Computed values

Compound & Space group & Case & Method & Remark & Result \\
\hline
La₁₁ScGa₂₀O₄₈(011) surface & F222 & - & r2SCAN & may be polar & surface energy per unit area 1.49 J m-2 \\
Ba₂ZrNb₂O₉ & P6₃/mmc & - & HSE06 & - & net magnetization 0.00 μ_B/atom \\
ordered In₀.₂Al₀.₈Sb(100) surface & Imm2 & - & r2SCAN & - & surface energy per unit area 0.60 J m-2 \\
Sc₄Co₃Ru(310) surface & Im3̄m & - & r2SCAN & - & surface energy per unit area 2.10 J m-2 \\
YCo₂Si₂ & I4/mmm & - & r2SCAN & - & average vacancy-set energy 2.40 eV \\
fcc La & Fm-3m & (100) surface & r2SCAN+rVV10 & - & surface energy per unit area 0.85 J m-2 \\
Hf8N7 & Fm-3m & - & r2SCAN & - & ΔH_f -1.77 eV/atom \\
ordered Mg₀.₈Cd₀.₂S & P3m1 & - & HSE06 & - & calculated band gap 3.25 eV \\
CaZn5 & P6/mmm & (0001) surface & r2SCAN & - & non-dissociative CH₄ adsorption energy with the r2SCAN functional -0.11 eV \\
CuGeAsTe & Pca2₁ & - & r2SCAN+rVV10 & - & mass density 5.85 g/cm3; energy above the lowest-energy combination of other phases 26 meV per atom; cohesive energy 3.49 eV/atom \\
K2BiCl5 & Pnma & - & a fit to the RPA's screening (on r2SCAN's bands) & - & inverse screening radius 1.24 Å⁻¹ \\
ordered MgGeAs₁.₅P₀.₅(310) surface & C2 & - & r2SCAN+rVV10 & - & surface energy per unit area 0.89 J m-2 \\